First-principles data

Compound & Symmetry & Functional & Result \\
\hline
Au2Ca3Sr & Pmc2_1 & DFT-r2SCAN & Im ε_inter at ħω = 0.5 eV 61; Im ε_inter at ħω = 0.75 eV 34; Im ε_inter at ħω = 1 eV 26; Im ε_inter at ħω = 1.25 eV 24; Im ε_inter at ħω = 1.5 eV 21; Im ε_inter at ħω = 2 eV 11 \\
U2PN2 & P-3m1 & DFT-r2SCAN & Im ε_inter at ħω = 0.5 eV 29; Im ε_inter at ħω = 0.75 eV 21; Im ε_inter at ħω = 1 eV 13; Im ε_inter at ħω = 1.25 eV 8.4; Im ε_inter at ħω = 1.5 eV 5.9; Im ε_inter at ħω = 2 eV 6.6 \\
Ge3Sc & Pm-3m & DFT-r2SCAN & Im ε_inter at ħω = 0.5 eV 95; Im ε_inter at ħω = 0.75 eV 43; Im ε_inter at ħω = 1 eV 36; Im ε_inter at ħω = 1.25 eV 50; Im ε_inter at ħω = 1.5 eV 43; Im ε_inter at ħω = 2 eV 29 \\
Ba2FeMgO6 & Fm-3m & r²SCAN+U & Im ε_inter at ħω = 3 eV 3.8; Im ε_inter at ħω = 5 eV 1.4 \\